| Compound | Symmetry | Theory | Remark | Result |
|---|---|---|---|---|
| trigonal Si$_3$N$_4$(10$\bar{1}$0) on a tetragonal AlGaAs$_2$(112) [zincblende (110)] substrate | - | r2SCAN+rVV10 | - | ideal work of separation 2.00 J/m²; d$_{min}$ (film–substrate) 1.86 Å; interface dipole 1.68 eV |
| hexagonal BaAgSb(10$\bar{1}$0) on a rhombohedral NaHoS$_2$(0001) substrate | - | r2SCAN+rVV10 | - | ideal work of separation 0.492 J/m²; d$_{min}$ (film–substrate) 2.62 Å; interface dipole 1.74 eV |
| cubic FeCo(110) on a cubic CsH(110) substrate | - | r2SCAN+rVV10 | - | d$_{min}$ (film–substrate) 1.69 Å; interface dipole 4.52 eV |
| trigonal SrMg$_2$Sb$_2$(0001) on an orthorhombic InGaN$_2$(100) [wurtzite (11-20)] substrate | - | r2SCAN+rVV10 | - | ideal work of separation 1.81 J/m²; d$_{min}$ (film–substrate) 1.97 Å; interface dipole -0.863 eV |
| Fm-3m ScN(100) on F-43m HfPdSn(100) | - | r2SCAN+rVV10 | - | ideal work of separation 1.09 J/m²; d$_{min}$ (film–substrate) 2.12 Å; interface dipole -0.540 eV |
| rhombohedral NaNO$_3$(10$\bar{1}$1) grown on orthorhombic AlGaN$_2$(100) [wurtzite (11-20)] | - | r2SCAN+rVV10 with HSE06 band edges | - | VBM of NaNO$_3$ relative to AlGaN$_2$ -1.63 eV; CBM of NaNO$_3$ relative to AlGaN$_2$ -0.886 eV |
| Sn$_2$Ba$_3$S$_7$ | #14 | HSE06 with spin-orbit coupling where it matters, at 300 K | - | conduction-band DOS effective mass from HSE06 1.78 m_0 |
| orthorhombic Bi$_2$S$_3$(100) on a monoclinic Bi$_2$In$_4$S$_9$(001) substrate | - | r2SCAN+rVV10 | - | ideal work of separation 0.609 J/m²; d$_{min}$ (film–substrate) 2.71 Å; interface dipole -0.199 eV |
| Nb(110) on top of fluorite-structured SrF$_2$(110) | - | r2SCAN+rVV10 | this method failed a lab check: a work of adhesion's change between two substrates | ideal work of separation 0.720 J/m²; W$_{ad}$ (capped at 2γ_metal) 0.716 J/m²; contact angle (CA) 135 ° |
| cubic CoSi$_2$(110) on an α-Np(010) substrate, fit 2 | - | r2SCAN+rVV10 | - | ideal work of separation 3.64 J/m²; d$_{min}$ (film–substrate) 2.51 Å; work function of CoSi$_2$ minus that of Np 1.26 eV |
| orthorhombic CuTe(001) on a cubic ZnSe(110) substrate | - | r2SCAN+rVV10 | - | d$_{min}$ (film–substrate) 3.63 Å; interface dipole -0.265 eV |
| Pbcn FeAl3Si2(001) on Pm-3m KMgF3(100) | - | r2SCAN+rVV10 | this method failed a lab check: work of separation | ideal work of separation 0.624 J/m² |